First-principles data

Ga2CaAs2O7 (R32), S-on-O substitution (2-fold site), 14.3% S-doped by HSE -> a-axis lattice constant 5.203 Å, c lattice constant 25.98 Å, average nearest-neighbor distance at the 2-coordinate dopant site 2.227 Å, atomic volume change ΔΩ/Ω_0 10.07 %